Crystal	Space group	System	Theory	Remark	Transition level above valence band (+1/0) [eV]	Transition level below conduction band (+1/0) [eV]
Li3NbO4	P2/c	Li_i center	DD-RSH-CAM	further charges may be stable	5.60	1.44